DFT results

Ga3Al5As8 [P3m1], P3m1 order with 12% unlike pairs
functional: HSE06@PBE
calculated smallest direct gap: 1.631 eV

Cs2Pb2Cl5Br [Cmmm, no. 65], +3% shear strain between [010] and [100]
functional: PBE0@PBE
calculated smallest direct gap: 3.228 eV

Cs2Ni3P2I2 [Fmm2]
functional: LDA
hole mass (harmonic mean over directions): 3.147 m_e

iron niobium oxide (FeNbO4) [Cmmm, no. 65]
functional: GGA-PBEsol
remark: not the ground state
density: 5.345 g/cm³
mean distance to the nearest neighbour: 1.981 Å
lattice constant a: 6.523 Å
lattice constant b: 6.703 Å
lattice constant c: 3.023 Å
mean distance from the Fe site to its 6 nearest neighbours: 2.010 Å